compound  space group  functional  remark  result
Ca4PS2Cl  I4/mmm  PBEsol  -  elastic stiffness coefficient c13 20.12 GPa; elastic stiffness coefficient c33 99.77 GPa; elastic stiffness coefficient c44 28.29 GPa; Poisson's ratio (Hill) 0.223; vL (polycrystal) 6.217 km/s; polycrystalline transverse sound velocity 3.713 km/s
lanthanum iron silicide (LaFe2Si)  P6_3/mmc  HSE06  doubtful: the cell isn't fully relaxed  elastic stiffness coefficient c13 49.69 GPa; elastic stiffness coefficient c33 61.05 GPa; elastic stiffness coefficient c44 26.35 GPa; maximum local spin moment 2.901 Bohr magnetons; Poisson's ratio (Hill) 0.291; vL (polycrystal) 4.627 km/s